First-principles data

## dehydrated amorphous SiO<sub>2</sub> with strained, exposed Si sites and 1.4 free OH/nm², surface Si atom (bonded to 3 O, and to O of the adsorbate; 1.5 Å below the adsorbate-free surface's top heavy atom) beside reacted BuPO3H2 (split into C4H10O3P (on Si) and H (on O)), coverage 0.69 × 10¹⁴ cm⁻²
r2SCAN+rVV10 results
remark: one small patch, and a learned potential made the glass; the surface is metastable, as it has a lower form; other products may be lower
shortest Si–O bond length: 1.61 Å
longest Si–O bond length: 1.63 Å
Si–O bond length to the adsorbate: 1.65 Å

## hydroxylated m-HfO<sub>2</sub>(-111) slab with 2.3 singly coordinated and 2.3 bridge-bonded OH groups per nm² of surface, Si atom (bonded to 3 O and C, and to O of the surface) of intact adsorbed Si(nPr)(OMe)3, coverage 0.76 × 10¹⁴ cm⁻²
r2SCAN+rVV10 results
shortest Si–O bond length: 1.68 Å
longest Si–O bond length: 1.85 Å
d(Si–C): 1.89 Å
Si–O(surf) bond length: 1.73 Å
height above the topmost non-hydrogen atom of the adsorbate-free surface: 0.7 Å

## InGaZnO<sub>4</sub> (amorphous, 6.9 surface OH per nm²), Si atom (bonded to 4 O, and to O of the surface) of intact adsorbed Si(OEt)4, coverage 0.86 × 10¹⁴ cm⁻²
r2SCAN+rVV10 results
remark: one small patch, and a learned potential made the glass; the surface is metastable, as it has a lower form; partly dissociated, with a bond stretched by over 18%; a bond of the surface opens
shortest Si–O bond length: 1.65 Å
longest Si–O bond length: 1.93 Å
Si–O(surf) bond length: 1.69 Å
height above the topmost non-hydrogen atom of the adsorbate-free surface: 1.1 Å